First-principles data

Compound	System	Functional	Remark	Result
otherwise Cl-saturated Si(001)(2×1)	reaction SiHCl3(g) → SiHCl2* + Cl* (dissociative adsorption) at the two atoms of one dimer (bare Si and bare Si), 2.36 nm² supercell	HSE06-D3(BJ)//r2SCAN+rVV10	not checked against measurements	E$_{ads}$ before reaction (negative = bound) -0.78 eV; energy change on going from the separated reactants to the product -2.35 eV
F-terminated α-quartz SiO$_2$(0001) (9.7 F/nm²)	etch step (*O)2SiF2 + HF(g) → (*O)SiF3 + *OH (HF breaking the Si-O back bond), cell area 1.44 nm²	RPBE//r2SCAN+rVV10	not checked against measurements	adsorption energy E$_{ads}$ before reaction (negative = exothermic) 0.00 eV; E$_{rxn}$ (product minus isolated reactants) 0.27 eV; E(product) − E(separated reactants) at the best site found -0.09 eV
hydrogen-passivated Si$_{0.5}$Ge$_{0.5}$(100)-2×1 surface with a single H bonded to every dimer atom	etch step (*GeH)(*Si)2SiH + HF(g) → (*Si)2SiHF + *GeH2 (HF breaking the Si-Ge dimer bond), initial coordination shell of Si: H at 1.49 Å, two Si at 2.35 and 2.36 Å, Ge at 2.46 Å, rupture of the 2.46 Å bond, supercell area 1.22 nm²	HSE06-D3(BJ)//r2SCAN+rVV10	not checked against measurements; one random arrangement of the alloy	adsorption energy E$_{ads}$ before reaction (negative = exothermic) -0.15 eV; E$_{rxn}$ (product minus isolated reactants) -1.02 eV
β-Si3N4(0001) with 6.0 NH2 and 6.0 NH per nm²	reaction N-H* + ZrCl4 → N-ZrCl3* + HCl (first ligand exchange), 1.50 nm² cell	ωB97M-V//r2SCAN+rVV10	not checked against measurements; other bonds change too	E$_{ads}$ before reaction (negative = bound) -1.58 eV